First-principles data

Crystal	System	Theory	Remark	Distance from C to its nearest bonded Si neighbour [Å]	Longest C–Si bond length [Å]
(0001)-oriented 4H-SiC with a single OH attached to every outermost silicon atom	surface C atom (bonded to 4 Si; 2.3 Å below the surface's top heavy atom; one of 12 alike)	r²SCAN+rVV10	an idealized termination	1.87	1.89